DFT results

compound; system; method; calculated widest band gap in the vicinity of the Fermi level [eV]; calculated E_gap (HOMO-LUMO) [eV]; net magnetic moment of the simulation cell (spin only) [Bohr magnetons]; largest atomic spin magnetic moment [Bohr magnetons]
kesterite copper zinc tin sulfide; ruthenium on the zinc site, 1 in 5; r2SCAN0; 1.836; 1.836; 2; 1.376